Simulation summary

- Ga3 Ge2 La3 Mn1 [P-62m]: r2SCAN formation energy per atom -0.69 eV atom⁻¹
- Ag1 Ba3 Nb1 S6 [R-3c]: r2SCAN+SOC valence-band spin-splitting energy 0.00 meV, spin-splitting parameter α of the valence band 0.00 eV Å, conduction-electron spin splitting 0.00 meV, conduction-band spin-splitting coefficient α 0.00 eV Å
- C7H9CuNO7P2 [P-1]: r2SCAN+rVV10 elastic constant C44 11.8 GPa, elastic constant C55 19.8 GPa, elastic constant C66 20.3 GPa, elastic constant C14 5.5 GPa, elastic constant C15 -4.9 GPa, elastic constant C16 2.1 GPa
- Ag2FeSn3Se8 [R-3m]: r2SCAN G 19.9 GPa, Young's modulus 53.7 GPa, Poisson's coefficient ν 0.35, ρ_calc 5.94 g/cc, bulk modulus B 58.8 GPa, elastic anisotropy (universal index) 1.3